ωB97M-V/SMD//B3LYP-D4 with 12 explicit outer waters predicts that the aqueous conversion of [Zr(OH)₄(H₂O)₂] and C₆H₆O₃ into [Zr(C₆H₅O₃)(OH)₃(H₂O)] with elimination of 2 H₂O (ligand, in any protonation state: maltolate) (remark: not checked against measurements, and ωB97M-V/SMD's mean absolute error on binding constants is 2.5 log units) has a log Keq at 25 °C of 7.1 and a standard molar Gibbs energy of reaction at 25 °C of -40.3 kJ/mol. PBEsol on HSE06 geometries gives Hf(Mg) in MgO (Fm-3m) (charge +1, spin 1/2, about D4h symmetry, nucleus: Mg with 6 O at 2.08 to 2.14 Å, 3.02 Å from the atom with the most spin, mean of 4 alike) (remark: not a gapped ground state in this method; the isotropic part lacks core polarization) an A_iso(²⁵Mg) of -2.63 MHz and a ²⁵Mg axial hyperfine parameter b (A∥ = a + 2b) of -0.15 MHz. r2SCAN+rVV10 predicts that the reaction H(g) + H* → H2(g) (abstraction by a radical) at a surface Si atom at a step's edge on H-covered Si(001)-2×1 with unrebonded SB steps (lateral cell area of 4.73 nm²) (remark: not checked against measurements) has an energy of reaction between isolated reactants and isolated products of -1.19 eV. DD-PBE0 gives interstitial fluorine in amorphous InGaZnO₄ quenched at 3 K/ps (site where the defect resides as a fluoride anion in charge state -1, F coordinated by Ga (2.00 Å), Zn (2.13 Å) and In (2.30 Å), Fermi level at the conduction band minimum, relative to ½F₂) (remark: a learned potential made the glass; not checked against measurements; one site in one model; includes a lasting rearrangement of the glass) an E_form, charge state -1 of -3.79 eV.